Computed values

Calculations on the (100) face of hafnium oxide (HfO2) (P4_2/nmc) (5.4 Å thick layer) with rVV10 yield an ionisation energy of 4.93 eV. Calculations on the (010) face of scandium gallium aluminum nitride (ScGa2Al3N6) (C2/m) (13.4 Å thick layer) with RPBE yield an ionisation energy of 4.70 eV. Calculations on the (100) face of ordered Hf0.5Zr0.5O2 (Pmmn) (5.4 Å thick layer) with HSE06@PBE yield an ionisation energy of 6.07 eV. With HSE03, we obtain for a two-dimensional structure of ordered In0.75Ga0.25Se (Pm) (thickness 1 layer) (remark: doubtful) an ionisation energy of 6.38 eV. With RPBE, we obtain for the (010) surface of Na3ScCl6 (P21/c) (14.4 Å film) an ionisation energy of 6.71 eV. With PBE, we obtain for the (110) face of ordered Ga0.5Al0.5P (I-42d) (7.7 Å thick layer) an ionisation energy of 5.59 eV. Calculations on a two-dimensional structure of 2H-MoTe2 (thickness 1 layer) with rev-vdW-DF2 yield an ionisation energy of 5.10 eV. In experiments on MoTe2 (P63/mmc), the ionisation energy is 4.9 eV ((0001) face, photoemission). With PBE, we obtain for the (110) face of diamond-cubic Ge (H-terminated 8.0 Å slab) an ionisation energy of 4.44 eV. Calculations on the (11-20) face of rubidium oxide (Rb2O) (R-3m) (10.7 Å thick layer) with r2SCAN yield an ionisation energy of 2.15 eV. With WC, we obtain for the (11-20) face of scandium copper indium oxide (ScCu2InO4) (P-3m1) (8.1 Å thick layer) an ionisation energy of 4.20 eV. Calculations on the (001) face of rock-salt AgCl (16.8 Å thick layer) with LDA yield an ionisation energy of 5.85 eV. As measured, AgCl (Fm-3m) has an ionisation energy of 7.55 eV (UPS). Calculations on the (11-20) face of CuPt-ordered In0.5Ga0.5As (R3m) (12.5 Å thick layer) with HSE06 yield an ionisation energy of 5.26 eV. Calculations on the (10-10) face of 4H-SiC (H-terminated 10.7 Å slab) with PBE yield an ionisation energy of 4.98 eV. With WC, we obtain for a sheet of SnPtSe4 (P2/m) (1 layer) an ionisation energy of 5.44 eV. With RPBE, we obtain for the (11-20) face of ordered In0.2Ga0.8Sb (R3m) (6.6 Å thick layer) an ionisation energy of 4.37 eV. With LDA, we obtain for the (100) face of Mg2SnSiN4 (I-4) (9.4 Å thick layer) an ionisation energy of 5.26 eV.